First-principles data

InGaZnO₄ (amorphous, low density, 5.24 g/cm³), In atom (neighbours O at 2.03, 2.16, 2.21 and 2.24 Å; nearest metal In at 3.03 Å; 2.46 Å from the defect) at an O vacancy (charge +1; the missing O was bonded to 2 In and 2 Zn; nearest metals In at 2.2 Å, Zn at 2.4 Å, In at 2.5 Å, Zn at 2.6 Å and Ga at 3.7 Å) / r²SCAN (remark: not checked against measurements; a learned potential made the glass; this method's Ga and In couplings were 30 to 70% too small in two measured radicals; the isotropic part lacks core polarization; this form is never the stable one in HSE06) / A_iso(¹¹⁵In): 1807 MHz / A_min(¹¹⁵In) (hyperfine principal value of smallest magnitude): 1762 MHz / principal ¹¹⁵In hyperfine coupling constant of intermediate magnitude: 1767 MHz / largest-magnitude principal value of the ¹¹⁵In hyperfine tensor: 1892 MHz
atomic H adsorbed on amorphous Si2N2O with 1.7 NH2, 3.4 OH and 3.4 NH per nm², coverage of 0.85 nm⁻² / r²SCAN+rVV10 (remark: one small patch, and a learned potential made the glass; the surface is metastable, as it has a lower form) / Bader charge on the adsorbate (net, positive for electron loss): -0.06 e / vacuum level shift upon adsorption: 0.11 eV / unsigned net spin moment of the adsorbate by Hirshfeld population analysis: 0.75 Bohr magnetons
Sn(NMe2)4 adsorbed on a free monolayer of MoS2, with one top S in 16 missing, molecular adsorption, coverage 0.72 nm⁻² / r²SCAN+rVV10 / deformation energy of the substrate: 0.00 eV / deformation energy of the adsorbate: 0.16 eV / E_int between the deformed adsorbate and surface: -0.94 eV / adsorption energy contribution from nonlocal vdW correlation: -0.70 eV
Mo(110) with half a monolayer of O adsorbed at three-fold hollows in a (2×1) pattern, surface Mo atom (bonded to 2 O and 10 Mo, and to O of the adsorbate; 1.1 Å below the adsorbate-free surface's top heavy atom) beside intact adsorbed tricarbonyl(2,3-dimethylbutadiene)ruthenium, surface coverage 0.89 nm⁻² / r²SCAN ΔSCF on r²SCAN+rVV10 geometries (remark: its lab check passed, but had no case like this; at best metastable, as a reacted form is lower) / Fermi-referenced Mo 3d5/2 XPS binding energy calibrated to a single measured peak: 228.33 eV / ΔEB(Mo 3d5/2) relative to the substrate line: 0.43 eV / Mo 3d5/2 core-level shift excluding final-state screening, relative to the same line of the substrate: 0.54 eV / final-state component of the Mo 3d5/2 CLS (referenced to the substrate line): -0.11 eV
Ru(0001) surface with a 1/4 ML p(2×2) oxygen adlayer in hcp hollow sites, surface Ru atom (bonded to 9 Ru, and to C of the adsorbate; 1.1 Å below the adsorbate-free surface's top heavy atom) beside reacted CF2 (split into CF (on Ru) and F (on Ru)), surface coverage 0.99 nm⁻² / r²SCAN+rVV10 (remark: other products may be lower) / min. Ru-Ru bond distance: 2.60 Å / length of the longest ruthenium–ruthenium bond: 2.75 Å / r(Ru_surf–C_ads): 1.98 Å
bare CoSi2(111), ending in a Si-Co-Si trilayer, surface Co atom (bonded to H and 7 Si; 0.5 Å below the adsorbate-free surface's top heavy atom; one of 2 alike) beside reacted trisilylamine (split into H7NSi3 (on Co and Si), H (on Co) and H (on Co and Si)), coverage 0.91 per nm² / PBEsol ΔSCF on r²SCAN+rVV10 geometries (remark: its lab check passed, but had no case like this; other products may be lower) / ΔEB(Co 2p3/2) relative to the substrate line: -0.02 eV
the gas-phase reaction Zr(N(CH3)2)3Cp → ZrH(N(CH3)2)2Cp + CH3NCH2 / transition-state theory on ωB97M-V//PBE0-D3(BJ) with Lindemann falloff (remark: this method missed its lab check on main-group rates; the saddle lies below the separated products) / log10(k_uni/s⁻¹) at 300 °C, 100 Pa N₂ buffer gas: -3.8
gas-phase reaction Ru(CH2CHCH2)2(cod) → Ru(CH2CHCH2)(cod) + CH2CHCH2, cod: 1,5-cyclooctadiene / r²SCAN+rVV10//PBE0-D3(BJ) (remark: not checked against measurements) / enthalpy change for the reaction at 298 K: 228.5 kJ mol⁻¹
amorphous SiO2 with 4.1 OH per nm², reaction O-[C6H12BO2]* + MoO2Cl2 → O-MoOCl2(O[C6H12BO2])* at a full inhibitor layer of pinacolborane (bound by HBpin + H* → BC6H12O2* + H2; 2.8 per nm²), 1.45 nm² cell / rev-vdW-DF2//r²SCAN+rVV10 (remark: not checked against measurements; an unconfirmed saddle; one patch of a glass that a learned potential made; the reference layer relaxed to a lower form; the slab has a lower form) / transition-state energy relative to the separated reactants: 0.72 eV / Ea from the adsorbed state: 1.10 eV
the intermediate in the aqueous cleavage of the Al-O bond of AlF2(H2O)-OAl(OH)2(H2O) (a cluster model of Al2O3) by H3PO4, 3 further explicit waters, etchant at 1 mol/L, a path on which the metal first binds the new group; at this point: with the bond whole and a new group other than water on the metal / ωB97M-V/SMD//B3LYP-D4 / Wiberg bond order (WBO) of the aluminum–oxygen bond to the leaving group: 0.37 / IAO charge on the central Al atom: 1.57 e / partial charge on the leaving oxygen from intrinsic atomic orbital analysis: -0.88 e
H-covered Si(100)-p(2×1) with all dimers doubly occupied (one H per dimer Si), Si atom (in H2ISi; bonded to 2 H and I, and to Si of the surface) of the adsorbed product of the step Si-H* + SiH2I2 → Si-SiH2I* + HI, surface coverage 0.85 nm⁻² / r²SCAN ΔSCF on r²SCAN+rVV10 geometries (remark: not checked against measurements; the product may have lower forms) / Si 2p3/2 core-level shift relative to Si bonded to 2 H and 2 I in gas-phase SiH₂I₂: -2.65 eV / initial-state Si 2p3/2 binding-energy shift vs. Si bound to 2 H and 2 I in SiH₂I₂(g): -0.93 eV / Si 2p3/2 final-state shift with respect to Si bonded to 2 H and 2 I in the free SiH₂I₂ molecule: -1.72 eV
Zn and Ta co-doped wurtzite AlN (8.33% and 4.17% of cation sites, respectively), zero stress, one Al₄₂Zn₄Ta₂N₄₈ special quasirandom structure (SQS), single-domain / LDA (remark: the same calculation in r2SCAN+rVV10 missed its lab check) / piezoelectric tensor component d33: 7.3 pm/V / piezoelectric tensor component d31: -3.0 pm/V / piezoelectric tensor component d15: -3.3 pm/V / piezoelectric strain coefficient d33,f of a laterally clamped film, along c: 5.22 pm/V
monoclinic (P21/c) ZrO2 with La on 6.25% of the cation sites and compensating vacancies on 1.56% of the O sites, clamped to the polar phase's (111) plane at +2% biaxial strain, in its own lowest orientation, one quasi-random Zr30La2O63 cell / r²SCAN (remark: not checked against measurements) / calculated band gap (counting any defect levels): 4.03 eV
vacuum-separated Hf₀.₅Zr₀.₅O₂ (001) slab containing 8 cation planes and constructed from the non-centrosymmetric orthorhombic structure (space group Pca2_1), c-axis polarization, plane-by-plane Hf/Zr alternation, 1 extra F⁻ on the + surface and as many F in place of O on the − surface per 26 Å² cell / r²SCAN+rVV10 (remark: not checked against measurements) / interlayer spacing between cation layers 7 and 8 (numbered from the positively polarized surface): 2.506 Å
nitrided SiO2 on Si0.75Ge0.25(110) strained to Si, Ge atom (bonded to 2 Si at 2.39 Å and 2 Ge at 2.44 Å; 8.4 Å into the Si0.75Ge0.25 from the interface) in a stack / HSE06 ΔSCF (remark: atoms' shifts narrowly missed their lab check; one small model of the interface) / Ge 2p binding energy shift relative to the average inside the Si₀.₇₅Ge₀.₂₅ layer: 0.04 eV
pristine TiN(100), reaction SiMe3(NMe2) → SiMe3* + NMe2* (SiMe3(NMe2) = (dimethylamino)trimethylsilane), surface cell area 1.16 nm² / rev-vdW-DF2//r²SCAN+rVV10 (remark: not checked against measurements) / energy of the adsorbed products relative to the separated reactants: -0.26 eV
V_O containing one H in amorphous In_10Ga_1Zn_1O_x, mean value over the sites / HSE06 (remark: a learned potential made the glass; not checked against measurements; the RPA puts such levels lower in energy; leaves out sites that trap nothing, so probably too deep for the whole film; some of its traps are shallow in r2SCAN, and may ionise in a larger cell) / (+/−) level's depth below the conduction band minimum: -1.07 eV / trap depth below EC of the (+1/-1) level, after any downhill migration hop in each charge state: -1.27 eV
reactant complex of the gas-phase abstraction Cu(iPr-amd) + CH3 → Cu(CH3CH(CH3)NC(CH3)NC(CH3)CH3) + CH4, doublet; iPr-amd: N,N'-diisopropylacetamidinate / ωB97X-D3(BJ) / molar entropy at 298 K and 1 bar referenced to the isolated reactants: -150.3 J/(mol K) / additional inter-reactant Cu–C bond distance: 1.92 Å / MBO(Cu–C) for the additional bond between reactants 1 and 2: 1.02 / net Hirshfeld charge on the first reactant moiety: 0.30 e / total spin population on the atoms of the first reactant: 0.89
wurtzite gallium(III) nitride, vacancy on the Ga sublattice complexed with a Mn substitutional on Ga, spin magnetic moments of 4 and 5 μB in charge states +1 and 0, respectively / DD-r²SCAN (remark: the spin is unsure; such values missed their lab check) / vertical emission energy for radiative capture of an electron by the defect in charge state +1: 1.79 eV / vertical photoionisation energy for electron release from charge state 0: 3.23 eV / vertical emission energy for radiative hole capture at charge state 0: 0.46 eV / vertical photoionisation energy for hole release from charge state +1: 1.90 eV
cobalt [Fm3̄m], freestanding 1.8 nm thick membrane with (111) surface orientation, made, thickness of 9 atomic planes / PBEsol (remark: a lower magnetic state may have been missed) / Fermi-level DOS per atom: 1.23 states/(eV atom)
β-gallium(III) oxide [C2/m], W substitutional on Ga, octahedrally coordinated Ga site, q = +3 / PBEsol (partly with r²SCAN force constants) + T-matrix (remark: not checked against measurements; the defect's scattering is probably a little low; a weak resonance can come from the cell's size; the change in the bonds probably reaches beyond the atoms calculated) / resonant frequency of phonon–defect scattering: 1.6 THz
Al-terminated Al₃Ta(110) with an adlayer of N(CH₃)₂, supercell area of 1.4 nm² / rev-vdW-DF2 (remark: not checked against measurements) / adlayer energy of formation normalized per adsorbate, 5.7 adsorbates per nm², reference gases CH₄, NH₃ and H₂: 1.31 eV
aqueous conversion of [Cu(C10H12N2O8)]²⁻ (distorted octahedral, doublet, ligand bound by 2 amine N and 4 carboxyl O) to [Cu(C10H12N2O8)(H2O)]²⁻ (square pyramidal, doublet, ligand bound by 2 amine N and 2 carboxyl O), balanced by liquid water; ligand, in any protonation state: ethylenediaminetetraacetate / ωB97M-V/SMD//B3LYP-D4 with no outer waters (remark: not checked against measurements) / standard Gibbs energy change (ΔG°, 25 °C): 30.1 kJ mol⁻¹
elementary step SiI₂CH₃* + * → SiICH₃* + I* on tetragonal MoSi₂(112) with Si termination / harmonic transition-state theory on r²SCAN+rVV10//rev-vdW-DF2 (remark: the same calculation in rev-vdW-DF2 missed its lab check on barriers) / log10 kf(200 °C) in s⁻¹: 7.6 / log10 kf(300 °C) in s⁻¹: 8.4 / log10 kf(400 °C) in s⁻¹: 9.0 / base-10 logarithm of the per-site reverse rate constant in s⁻¹ at 300 °C and unit coverages: 4.5
rutile titania, Ta substitutional on Ti / r²SCAN with HSE06 band edges + a polaron self-interaction correction (remark: this method missed its lab check on levels) / E_ZPL (hole capture, initial charge 0): 3.21 eV / Franck-Condon shift dFC for capture of a hole by a center of charge 0: 0.64 eV / average vibrational quantum for hole capture by a center of charge 0: 83 meV / lower-bound Huang-Rhys factor for capture of a hole by the defect with charge 0: 7.7 / classical barrier height Eb for nonradiative h⁺ capture at q = 0: 2.60 eV / luminescence band width at room temperature for capture of a hole by the defect with charge 0: 0.56 eV
gaseous Li(dmae)⁺, doublet, cation of: (2-dimethylaminoethoxo)lithium / ωB97X-D3(BJ) / zero point energy (ZPE): 3.928 eV
O vacancy (V_O) in an MIM stack of monoclinic HfO₂(010) with TiN(001) electrodes, 3.7 more O atoms/nm², 2.0 Å from the outermost atomic plane of the electrode at interface 2, coordinated by 2 Hf and 1 Ti, 9.4×10¹³ cm⁻² / HSE06 (remark: one site in one model; the defect moves or rebonds away from this site; includes another atom's leaving its site; includes a wider rearrangement of the stack; not checked against measurements) / formation energy with EF at the electrode Fermi level, relative to O₂ molecules: 4.10 eV / scavenging energy to move this site's O into the electrode (negative if favourable), on an inner site of the electrode's N, which is pushed towards the interface or into it: 5.12 eV / ΔE_scav for O from this site into a N vacancy already present in the electrode (< 0 favourable): 0.29 eV / interface segregation energy of O from this site, nearer interface (negative if favourable): 1.86 eV
gaseous IrClBr2⁻, doublet, anion of: dibromochloroiridium / r²SCAN-D4//ωB97X-D3(BJ) (remark: a ground state's spin is unsure) / electronic energy of the S = 3/2 state relative to the S = 1/2 state: 0.05 eV
ferroelectric LiTaO3 [R3c], interstitial Ru, with the pure elements as reservoirs / HSE06 (remark: a lower state may be missing; a hybrid suits this metal reservoir poorly; not checked against measurements) / ΔHf (EF = E_VBM + Eg/2): 1.10 eV / equilibrium charge state for a mid-gap Fermi level: 3 e / charge-state +4 formation energy (EF at the VB maximum): -9.41 eV / charge-state +3 formation energy (EF at the VB maximum): -7.13 eV / charge-state +2 formation energy (EF at the VB maximum): -4.32 eV / charge-state 0 formation energy (EF at the VB maximum): 5.03 eV
vacuum-separated ZrO₂ (110) slab containing 8 cation planes and constructed from the non-centrosymmetric orthorhombic structure (space group Pca2_1), polar c axis, coverage of 2 H₂O per 37 Å² on each face / r²SCAN on r²SCAN+rVV10 geometries (remark: not checked against measurements) / E_rel w.r.t. monoclinic P21/c bulk and H₂O(g) at 0 K: 71.6 meV per cation / parent bulk phase energy with the monoclinic (P21/c) bulk set to zero: 50.0 meV per cation
Cl-adsorbed cubic TaN(100) (θ = 20.8 Cl/nm², initially adsorbate-free surface), 0.77 nm² supercell / r²SCAN+rVV10 (remark: a rebuilt layer, which a real surface needn't reach; r2SCAN+rVV10's magnetism here may be an artefact; the slab may be too thin; the starting surface has a lower form) / mean net atomic charge (Bader) before modification, surface Ta that gains 1 added Cl neighbors: 1.94 e / mean net atomic charge (Bader) after modification, surface Ta with 1 added Cl neighbors: 2.11 e / average initial length of the Ta–N back bonds left unbroken by the modification, for surface Ta atoms that bond to 1 added Cl: 2.191 Å / mean d(Ta–N) of intact back bonds, post-modification, surface Ta with 1 added Cl: 2.189 Å
vacuum-separated HfO₂ (111) slab containing 3 cation planes and constructed from the non-centrosymmetric orthorhombic structure (space group Pca2_1), P along [001], double-sided H₂O adsorption (4 per face) with 1 H⁺ removed at P+ and re-adsorbed at P−, all per 45 Å² cell / one-shot HSE06 on r²SCAN+rVV10 orbitals and geometries (remark: not checked against measurements; some molecules are loosely bound and turn easily; sensitive to the arrangement of H) / Δ(E_vac − E_VBM) relative to the bare film (bulk VBM, mean of the two faces): -1.66 eV